Computed values

DFT (r2SCAN) gives La/Nb co-substituted Pca2₁ HfO2 (La on 6.25% of cation sites, Nb on 6.25% of cation sites) (stress-free, one SQS (Hf28La2Nb2O64), homogeneous switching, polar layers become spacers and spacers become polar) (remark: not checked against measurements; another path to the same state is lower) a ΔEsw (switching barrier) of 42.0 meV per formula unit.
HSE06 on r2SCAN geometries predicts that cleavage through a sheet of interstitial N in the (111) plane of Si (space group Fd-3m) (1.95 N per nm² or 1 per 4 primitive cells of the plane, neutral cell, cut between atomic planes 2.36 Å apart) (remark: not checked against measurements; may depend on the slab's thickness; less certain, as the guest may lift the face's reconstruction) has a change in relaxed work of separation per N atom (bulk-to-surface segregation energy, negative if embrittling) of -1.61 eV, a relaxed (W_sep − W_sep,pure)/W_sep,pure of -16.4 % and a relaxed work of separation W_sep (both surfaces combined) of 2.56 J/m2.
one-shot HSE06 on r2SCAN+rVV10 orbitals and geometries predicts that a free-standing (210) film of 19 cation layers cut from rock salt (Fm-3m) MgO (bare) (remark: not checked against measurements) has a surface energy γ (mean of both faces) of 1.74 J/m2 and an energy relative to the bulk rock salt (Fm-3m) phase of 223.9 meV per cation.
PBE0-D3(BJ)//ωB97X-D3(BJ) predicts that the gas-phase dissociation SnCl(NMe2) → SnCl + NMe2 (remark: not checked against measurements) has a bond dissociation energy (BDE) at 0 K of 2.67 eV.
DD-PBE0 on r2SCAN geometries gives interstitial Cu in amorphous SiO2 (energetically preferred site of each cell, arithmetic mean over cells) (remark: not checked against measurements; a learned potential made the glass) a transition level ε(+2/+1) measured from the VBM of 3.26 eV and a transition level ε(+1/−1) measured from the VBM of 7.43 eV.
DFT (r2SCAN) predicts that interstitial oxygen in zincite (zinc(II) oxide) (most stable geometry for each charge state) (remark: not checked against measurements) has an Ω_rel at q = 0 of 10.8 Å^3, a strain derivative of the formation energy in charge state 0 under tensile biaxial strain in the (001) plane of -120 meV/%, a strain derivative of the defect formation energy for uniaxial stress along [100] (tensile strain positive), charge state 0, minimum over defect orientations of -42 meV/% and a strain derivative of the defect formation energy for uniaxial stress along [100] (tensile strain positive), charge state 0, maximum over defect orientations of -10 meV/%.
DFT (r2SCAN) predicts that Cu interstitial in carbon-doped oxide (SiCOH) with CH3:Si = 2:3 (charge state 0, averaged over the lowest-energy site in each cell) (remark: this method missed its lab check; the glass is a bond-switching model) has a shortest interatomic distance from Cu of 1.67 Å.
r2SCAN + Landauer transport gives the Σ67 (972)[-111] symmetric tilt grain boundary in fcc Ir (remark: this method missed its lab check; may not be converged) a specific resistance of 0.485 fΩ m², an average reflection probability R of 49.4 % and a ballistic Landauer conductance per unit area of 1.019 ×10¹⁵ S/m².
harmonic transition-state theory on optB88-vdW//rev-vdW-DF2 predicts that H2O* + Cl* → HCl* + OH* on δ-Ni2Si(100) (Ni termination, b < a < c) (remark: the same calculation in rev-vdW-DF2 missed its lab check on barriers; a lower minimum lies just before the saddle) has a log10(kf/s⁻¹) at 200 °C, per site at unit coverages of 5.5, a log10(kf/s⁻¹) at 300 °C, per site at unit coverages of 6.8 and a log10(kf/s⁻¹) at 400 °C, per site at unit coverages of 7.5.
scalar-relativistic MP2 gives a free pair of neutral carbon and magnesium atoms (lowest-energy electronic solution found, classical scattering integral over the repulsive part of the pair potential, energy as ECM) (remark: not checked against measurements) a momentum-transfer cross section at 100 eV of 1.69 Å², a momentum-transfer cross section at 300 eV of 0.830 Å², a momentum-transfer cross section at 1000 eV of 0.339 Å² and a momentum-transfer cross section at 3000 eV of 0.116 Å².
ωB97M-V/C-PCM//B3LYP-D4 with no outer waters and a literature proton hydration energy predicts that the reaction of [TaOCl(OH)3(H2O)]⁻ with Cl⁻ and H⁺ in water to give [TaCl2(OH)4]⁻ and H2O (remark: not checked against measurements, and ωB97M-V/SMD's mean absolute error on binding constants is 8.1 log units) has a log10(Keq) at T = 25 °C of 4.6.
scalar-relativistic CCSD(T) predicts that a free pair of neutral nickel and cesium atoms (lowest-lying state found, measured from the free-atom dissociation limit) (remark: not checked against measurements; less sure, as one determinant describes the pair poorly) has an interaction energy at a separation of 0.5 Å of 2221.1 eV, an interaction energy at a separation of 2 Å of 1.000 eV and an interaction energy at a separation of 2.2 Å of 0.088 eV.
HSE06-D3(BJ)//r2SCAN+rVV10 with a ωB97M-V cluster correction gives the etch step (*O)3SiF + HF(g) → (*O)2SiF2 + *OH (HF breaking the Si-O back bond) on amorphous SiO2 with 1.4 free OH per nm² (at the Si that starts bonded to F at 1.58, O at 1.62, O at 1.64 and O at 1.66 Å, whose 1.66 Å bond breaks, 1.45 nm² cell) (remark: not checked against measurements; one patch of a glass that a learned potential made; one site of one small amorphous model; the surface is metastable, as it has a lower form) an adsorption energy E_ads before reaction (negative = exothermic) of -0.40 eV and an E(product) − E(separated reactants) of -1.87 eV.
r2SCAN+rVV10 predicts that the reaction N-H* + PH2(tBu) → N-PH(tBu)* + H2 (PH2(tBu) = (tert-butyl)phosphine) on amorphous Si3N4 with 4.3 NH2 and 4.3 NH per nm² (1.16 nm² cell) (remark: this method missed its lab check on barriers; its edge-sharing tetrahedra may be unusually reactive; one patch of a glass that a learned potential made; the slab has a lower form) has an activation barrier from the adsorbed state of 2.36 eV and a transition-state energy relative to the separated reactants of 1.83 eV.
transition-state theory on optB88-vdW//r2SCAN+rVV10 predicts that the reaction [C2H5O]* + MoO2Cl2 → Cl* + [C2H5O]MoO2Cl at a full inhibitor layer of ethanol (bound by EtOH + OH* → C2H5O* + H2O; 3.4 per nm²), less one molecule per cell, on amorphous WO3 slab with a surface OH density of 4.1 per nm², modeling the native oxide on tungsten (1.46 nm² supercell, gas pressure 10 Pa) (remark: not checked against measurements; from a constrained structure, not a true saddle; one patch of a glass that a learned potential made; the true top may be higher; with estimated vibrations) has a log10 of the site-normalised net rate (s⁻¹) at 250 °C, parallel reactions not considered of -3.7, a log10 of the site-normalised net rate (s⁻¹) at 400 °C, parallel reactions not considered of -3.0 and a log10 of the site-normalised net rate (s⁻¹) at 550 °C, parallel reactions not considered of -2.6.
CCSD(T)//ωB97X-D3(BJ) predicts that the gas-phase electron–SnCl3(OH) collision process yielding the SnCl2(OH)⁺ fragment ion, a neutral Cl atom and 2 free electrons (remark: not checked against measurements) has a minimum energy thermochemically required for the reaction at 0 K of 12.10 eV.